{"formula": "hafnium tantalum vanadium carbide (HfTaVC₂)", "sg": "C2, no. 5", "xc": "PBEsol+DMFT", "largest local d moment surviving at long times in the paramagnet [μ_B]": 0.123, "largest instantaneous d-shell magnetic moment [μ_B]": 1.778, "quasiparticle mass renormalization": 1.129}
{"formula": "CoPt₂Fe₂ intermetallic", "sg": "I4mm, no. 107", "xc": "PBEsol+DMFT", "largest local d moment surviving at long times in the paramagnet [μ_B]": 2.596, "largest instantaneous d-shell magnetic moment [μ_B]": 2.826}
{"formula": "lead iron iodide (PbFe₂I₆)", "sg": "C2/m, no. 12", "xc": "PBEsol+DMFT", "largest local d moment surviving at long times in the paramagnet [μ_B]": 3.886, "largest instantaneous d-shell magnetic moment [μ_B]": 3.902}
{"formula": "MoW₃S₄Te₄", "sg": "P3m1, no. 156", "case": "under biaxial strain of -3% in the (0001) plane", "xc": "PBEsol+DMFT", "largest local d moment surviving at long times in the paramagnet [μ_B]": 0.073, "largest instantaneous d-shell magnetic moment [μ_B]": 1.753}
{"formula": "V₄SiTe₈", "sg": "F4̄3m, no. 216", "xc": "PBEsol+DMFT", "largest local d moment surviving at long times in the paramagnet [μ_B]": 1.164, "largest instantaneous d-shell magnetic moment [μ_B]": 2.200, "quasiparticle mass renormalization": 2.568}
{"formula": "VPt", "sg": "P4/mmm", "case": "-1% biaxial strain in the (001) plane", "xc": "PBEsol+DMFT", "largest local d moment surviving at long times in the paramagnet [μ_B]": 0.314, "largest instantaneous d-shell magnetic moment [μ_B]": 1.928, "quasiparticle mass renormalization": 1.373}
{"formula": "Fe₂Mn₄GeSi", "sg": "P4̄m2, no. 115", "xc": "PBEsol+DMFT", "largest local d moment surviving at long times in the paramagnet [μ_B]": 2.738, "largest instantaneous d-shell magnetic moment [μ_B]": 3.078}
{"formula": "niobium chromium carbide (Nb₃CrC₄)", "sg": "Pm3̄m, no. 221", "case": "under biaxial strain of -1% in the (001) plane", "xc": "PBEsol+DMFT", "largest local d moment surviving at long times in the paramagnet [μ_B]": 1.588, "largest instantaneous d-shell magnetic moment [μ_B]": 2.407}